gaseous Mn(CO)3, name: tricarbonylmanganese | r2SCAN-D4//ωB97X-D3(BJ) | adiabatic IP: 7.30 eV
gaseous Ir(acac)2, name: bis(acetylacetonato)iridium | PBE0-D3(BJ)//ωB97X-D3(BJ) (remark: not checked against measurements; an electronic state is unsure) | adiabatic IP: 6.74 eV
gaseous BI2, name: boron diiodide | r2SCAN-D4//ωB97X-D3(BJ) | adiabatic IP: 6.91 eV
gaseous Te(SH), name: (sulfanyl)tellurium | CCSD(T)//ωB97X-D3(BJ) (remark: not checked against measurements; a ground state's spin is unsure) | adiabatic IP: 8.51 eV
gaseous TiI, name: titanium monoiodide | ωB97M-V//ωB97X-D3(BJ) (remark: not checked against measurements) | adiabatic IP: 6.82 eV | electron affinity (adiabatic): 1.31 eV
gaseous GeCl3(NH3), name: amminetrichlorogermanium | ωB97M-V//ωB97X-D3(BJ) (remark: not checked against measurements) | adiabatic IP: 6.47 eV
gaseous ZrCl2I, name: dichloroiodozirconium | PBE0-D3(BJ)//ωB97X-D3(BJ) (remark: not checked against measurements) | adiabatic IP: 7.64 eV
gaseous S3, name: trisulfur | ωB97M-V//ωB97X-D3(BJ) (remark: not checked against measurements) | first adiabatic ionization energy (cation relaxes to a rearranged structure): 8.98 eV | electron affinity at the fixed neutral geometry: 2.34 eV
gaseous V(O)Me, name: methyloxovanadium | B2GP-PLYP-D3(BJ)//ωB97X-D3(BJ) (remark: not checked against measurements) | adiabatic IP: 7.49 eV | electron affinity at the fixed neutral geometry: 1.01 eV | electron affinity (adiabatic): 1.13 eV | vertical detachment energy of the anion: 1.19 eV
gaseous IrF4, name: iridium tetrafluoride | CCSD(T)//ωB97X-D3(BJ) (remark: not checked against measurements; a large triples correction; a ground state's spin is unsure) | adiabatic IP: 12.15 eV
gaseous HfF3(AsH3), name: (arsine)trifluorohafnium | ωB97M-V//ωB97X-D3(BJ) (remark: not checked against measurements) | adiabatic IP: 6.07 eV
gaseous ZnMe(nBu), name: butyl(methyl)zinc | B2GP-PLYP-D3(BJ)//ωB97X-D3(BJ) (remark: not checked against measurements) | adiabatic IP: 8.28 eV
gaseous Fe(CO), name: carbonyliron | r2SCAN-D4//ωB97X-D3(BJ) (remark: a ground state's spin is unsure; the neutral has a lower form) | adiabatic IP: 7.06 eV
gaseous Si(SiH3)Cl2, name: dichloro(silyl)silicon | r2SCAN-D4//ωB97X-D3(BJ) | adiabatic IP: 7.39 eV
gaseous FeF(CO)4, name: tetracarbonylfluoroiron | B2GP-PLYP-D3(BJ)//ωB97X-D3(BJ) (remark: not checked against measurements; a ground state's spin is unsure) | adiabatic IP: 8.56 eV
gaseous GaF2Br, name: bromodifluorogallium | PBE0-D3(BJ)//ωB97X-D3(BJ) (remark: not checked against measurements) | adiabatic IP: 11.33 eV | electron affinity at the fixed neutral geometry: 0.74 eV | electron affinity (adiabatic): 1.93 eV | vertical detachment energy of the anion: 3.21 eV
gaseous Si2H5Cl, name: chlorodisilane | r2SCAN-D4//ωB97X-D3(BJ) | adiabatic IP: 9.35 eV
gaseous Ru(iPrCp), name: (isopropylcyclopentadienyl)ruthenium | ωB97M-V//ωB97X-D3(BJ) (remark: not checked against measurements) | adiabatic IP: 5.49 eV | electron affinity at the fixed neutral geometry: 0.32 eV
gaseous BFI, name: fluoroiodoboron | B2GP-PLYP-D3(BJ)//ωB97X-D3(BJ) | adiabatic IP: 7.37 eV
gaseous ZnClI, name: chloroiodozinc | B2GP-PLYP-D3(BJ)//ωB97X-D3(BJ) (remark: not checked against measurements) | adiabatic IP: 9.92 eV | electron affinity (adiabatic): 1.20 eV
gaseous AlO2, name: aluminium dioxide | PBE0-D3(BJ)//ωB97X-D3(BJ) (remark: not checked against measurements; a ground state's spin is unsure) | first adiabatic ionization energy (cation relaxes to a rearranged structure): 9.95 eV
gaseous Ni(MeCp), name: (methylcyclopentadienyl)nickel | CCSD(T)//ωB97X-D3(BJ) (remark: a ground state's spin is unsure) | adiabatic IP: 6.73 eV
gaseous c-C4H2F4, name: 3,3,4,4-tetrafluorocyclobutene | PBE0-D3(BJ)//ωB97X-D3(BJ) (remark: not checked against measurements) | first adiabatic ionization energy (cation relaxes to a rearranged structure): 10.23 eV | vertical detachment energy of the anion: 0.95 eV
gaseous TiCl3(OSiH3), name: trichloro(siloxo)titanium | ωB97M-V//ωB97X-D3(BJ) (remark: not checked against measurements; the ion is at best metastable) | adiabatic IP: 10.83 eV
gaseous SSCl, name: chlorosulfidosulfur | ωB97M-V//ωB97X-D3(BJ) (remark: not checked against measurements) | adiabatic IP: 9.07 eV
gaseous IrCp(NMe3), name: (cyclopentadienyl)(trimethylamine)iridium | PBE0-D3(BJ)//ωB97X-D3(BJ) (remark: not checked against measurements) | first adiabatic ionization energy (cation relaxes to a rearranged structure): 5.20 eV | AEA with rearrangement upon electron attachment: 0.17 eV | anion vertical detachment energy (after anion rearrangement): 0.70 eV
gaseous Pt(CO), name: carbonylplatinum | ωB97M-V//ωB97X-D3(BJ) (remark: unsure, as CCSD(T) disagrees) | adiabatic IP: 8.88 eV
gaseous CrO, name: chromium monoxide | PBE0-D3(BJ)//ωB97X-D3(BJ) | adiabatic IP: 8.23 eV
gaseous MoO2Cl(py), name: chlorodioxo(pyridine)molybdenum | ωB97M-V//ωB97X-D3(BJ) (remark: not checked against measurements) | adiabatic IP: 7.02 eV
gaseous PH2(iPr), name: isopropylphosphine | CCSD(T)//ωB97X-D3(BJ) (remark: not checked against measurements) | adiabatic IP: 8.72 eV
gaseous AlMe(tBu), name: (tert-butyl)(methyl)aluminium | B2GP-PLYP-D3(BJ)//ωB97X-D3(BJ) | adiabatic IP: 5.96 eV
gaseous In(NEtMe)2, name: bis(ethylmethylamido)indium | B2GP-PLYP-D3(BJ)//ωB97X-D3(BJ) (remark: not checked against measurements; the ion is at best metastable) | adiabatic IP: 5.99 eV